First-principles data

Compound; Symmetry; Method; Result
LuTiGe; P4/nmm; HISS; average DOS within approximately ±0.2 eV of the Fermi level 0.594 states/eV per atom
CsCaCO₃F; P-6m2; SevenNet-0 (machine-learned potential); minimum optical phonon frequency ω_min at the Γ point (imaginary modes negative) -135.2 1/cm